Calculated properties

ωB97X-D3(BJ) predicts that gaseous tBuF⁺ (doublet, cation of: tert-butyl fluoride) has a shortest C–H bond length of 1.095 Å, a maximum C–H bond length of 1.108 Å, a minimum C-C bond length of 1.493 Å, a C-C bond length (max.) of 1.948 Å and a d(C-F) of 1.321 Å. ωB97X-D3(BJ) gives gaseous EtNH2⁺ (doublet, cation of: ethylamine) a shortest C–H bond length of 1.090 Å, a maximum C–H bond length of 1.109 Å, a separation between the carbon atoms of 1.513 Å, a d(C-N) of 1.416 Å and a d(N-H) of 1.021 Å. ωB97X-D3(BJ) gives gaseous MeOH⁺ (doublet, cation of: methanol) a shortest C–H bond length of 1.087 Å, a maximum C–H bond length of 1.127 Å, a r(C-O) of 1.355 Å and a d(O-H) of 0.986 Å. ωB97X-D3(BJ) predicts that gaseous MeNH2 (name: methylamine) has a shortest C–H bond length of 1.093 Å, a maximum C–H bond length of 1.100 Å, a r(C-N) of 1.462 Å and a d(N-H) of 1.012 Å. ωB97X-D3(BJ) predicts that gaseous CH2=C=O⁻ (doublet, anion of: ketene) (remark: the ion is at best metastable) has a shortest C–H bond length of 1.083 Å, a maximum C–H bond length of 1.097 Å, a separation between the carbon atoms of 1.366 Å and a d(C-O) of 1.232 Å. ωB97X-D3(BJ) gives gaseous NEt (name: ethylnitrene) a shortest C–H bond length of 1.091 Å, a maximum C–H bond length of 1.102 Å, a separation between the carbon atoms of 1.536 Å and a d(C-N) of 1.414 Å. ωB97X-D3(BJ) gives gaseous (CH2SiH2)2 (name: 1,3-disilacyclobutane) a shortest C–H bond length of 1.088 Å, a maximum C–H bond length of 1.093 Å, a d(C-Si) of 1.892 Å and a d(Si-H) of 1.486 Å. ωB97X-D3(BJ) predicts that gaseous thd (name: the neutral radical of the 2,2,6,6-tetramethyl-3,5-heptanedionato ligand) has a shortest C–H bond length of 1.094 Å, a maximum C–H bond length of 1.102 Å, a minimum C-C bond length of 1.463 Å, a C-C bond length (max.) of 1.541 Å and a d(C-O) of 1.226 Å. ωB97X-D3(BJ) predicts that gaseous C2H5Br⁺ (doublet, cation of: bromoethane) has a shortest C–H bond length of 1.088 Å, a maximum C–H bond length of 1.097 Å, a separation between the carbon atoms of 1.533 Å and a d(C-Br) of 1.955 Å. ωB97X-D3(BJ) predicts that gaseous CH3CF2CH3⁺ (doublet, cation of: 2,2-difluoropropane) has a shortest C–H bond length of 1.086 Å, a maximum C–H bond length of 1.100 Å, a minimum C-C bond length of 1.499 Å, a C-C bond length (max.) of 1.917 Å and a d(C-F) of 1.294 Å. ωB97X-D3(BJ) predicts that gaseous HiPr-amd (name: N,N'-diisopropylacetamidine) has a shortest C–H bond length of 1.099 Å, a maximum C–H bond length of 1.107 Å, a minimum C-C bond length of 1.518 Å, a C-C bond length (max.) of 1.531 Å, a shortest C–N bond length of 1.275 Å and a maximum C–N bond length of 1.458 Å. ωB97X-D3(BJ) predicts that gaseous tBu-dad⁻ (doublet, anion of: 1,4-di-tert-butyl-1,4-diazabutadiene) has a shortest C–H bond length of 1.101 Å, a maximum C–H bond length of 1.107 Å, a minimum C-C bond length of 1.411 Å, a C-C bond length (max.) of 1.543 Å, a shortest C–N bond length of 1.332 Å and a maximum C–N bond length of 1.459 Å.